We ran DFT-PBEsol on Ni7Hg [Fm-3m] and found that its D_calc is 10.98 g/cm3, its average distance from each atom to its closest neighbor is 2.538 Å, its length of lattice vector a is 7.179 Å and its mean bond length between the Hg site and its 12 nearest neighbours is 2.538 Å. When CoCu3Ni4 [P4/mmm] is calculated with DFT (r2SCAN), the D_calc is 9.253 g/cm3, the average distance from each atom to its closest neighbor is 2.470 Å, the length of lattice vector a is 2.487 Å, the unit cell dimension c is 14.05 Å and the mean bond length between the Cu site and its 12 nearest neighbours is 2.496 Å. We ran DFT (r2SCAN) on LaGa [Pm-3m] and found that its D_calc is 6.453 g/cm3, its average distance from each atom to its closest neighbor is 3.267 Å, its length of lattice vector a is 3.772 Å and its mean bond length between the Ga site and its 8 nearest neighbours is 3.267 Å. When W4RuRhAl6 [P-3m1] is calculated with DFT (r2SCAN), the D_calc is 10.65 g/cm3, the average distance from each atom to its closest neighbor is 2.533 Å, the length of lattice vector a is 5.073 Å, the unit cell dimension c is 7.701 Å and the mean bond length between the Ru site and its 6 nearest neighbours is 2.441 Å. We ran DFT (r2SCAN) on Au4SrAs2 [R-3m] and found that its D_calc is 11.52 g/cm3, its average distance from each atom to its closest neighbor is 2.709 Å, its length of lattice vector a is 4.552 Å, its unit cell dimension c is 24.72 Å and its average first-shell bond length around the Au site is 2.908 Å. We ran DFT (r2SCAN) on Re3TiS4Te4 [R3m] and found that its D_calc is 7.682 g/cm3, its average distance from each atom to its closest neighbor is 2.473 Å, its length of lattice vector a is 7.026 Å, its unit cell dimension c is 18.89 Å and its mean bond length between the Ti site and its 6 nearest neighbours is 2.607 Å. We ran DFT (r2SCAN) on CoPdN3 [R3c] and found that its D_calc is 7.187 g/cm3, its average distance from each atom to its closest neighbor is 1.830 Å, its length of lattice vector a is 4.965 Å, its unit cell dimension c is 13.46 Å and its mean bond length between the N site and its 4 nearest neighbours is 2.001 Å. When Hf2NbSb [Ama2] is calculated with DFT (r2SCAN), the D_calc is 11.71 g/cm3, the average distance from each atom to its closest neighbor is 2.795 Å, the length of lattice vector a is 5.479 Å, the b is 7.622 Å, the unit cell dimension c is 7.766 Å and the mean bond length between the Hf site and its 14 nearest neighbours is 3.170 Å. When Ba2LuGaAu2Te6 [C2/m] is calculated with DFT-PBEsol, the D_calc is 7.947 g/cm3, the average distance from each atom to its closest neighbor is 2.898 Å, the length of lattice vector a is 14.57 Å, the b is 4.333 Å, the unit cell dimension c is 11.13 Å and the cell angle beta (conventional cell) is 93.70 degrees. When C12H8AgN5S3 [C2] is calculated with r2SCAN+D3(BJ), the D_calc is 1.938 g/cm3, the average distance from each atom to its closest neighbor is 1.264 Å, the length of lattice vector a is 29.56 Å, the b is 5.815 Å, the unit cell dimension c is 4.272 Å and the cell angle beta (conventional cell) is 95.89 degrees. We ran DFT-PBEsol on Zr8Ru3Pd [P4/mmm] and found that its D_calc is 8.442 g/cm3, its average distance from each atom to its closest neighbor is 2.819 Å, its length of lattice vector a is 3.267 Å, its unit cell dimension c is 21.00 Å and its mean bond length between the Zr site and its 14 nearest neighbours is 3.106 Å. We ran DFT-PBEsol on FeCoB2 [P2_1/m] (P21/m-type order, 40% pairs of dissimilar atoms) and found that its D_calc is 7.449 g/cm3 and its average distance from each atom to its closest neighbor is 1.968 Å. We ran hybrid DFT (HSE06) on Mg5BeNiSe8 [Immm] and found that its D_calc is 4.477 g/cm3, its average distance from each atom to its closest neighbor is 2.524 Å, its length of lattice vector a is 7.344 Å, its b is 7.655 Å, its unit cell dimension c is 10.83 Å and its average first-shell bond length around the Se site is 2.646 Å. We ran DFT (r2SCAN) on Sr4PBr5 [C2/m] and found that its D_calc is 3.610 g/cm3, its average distance from each atom to its closest neighbor is 3.069 Å, its length of lattice vector a is 19.28 Å, its b is 4.490 Å, its unit cell dimension c is 8.683 Å and its cell angle beta (conventional cell) is 107.1 degrees. When InGa4Al2As7 [R3m] is calculated with DFT (r2SCAN), the D_calc is 4.889 g/cm3, the average distance from each atom to its closest neighbor is 2.464 Å, the length of lattice vector a is 4.053 Å, the unit cell dimension c is 69.64 Å and the mean bond length between the As site and its 4 nearest neighbours is 2.485 Å. When Pd4In3 [I4/mmm] is calculated with DFT (r2SCAN), the D_calc is 10.31 g/cm3, the average distance from each atom to its closest neighbor is 2.746 Å, the length of lattice vector a is 3.502 Å, the unit cell dimension c is 20.23 Å and the mean bond length between the Pd site and its 10 nearest neighbours is 2.862 Å.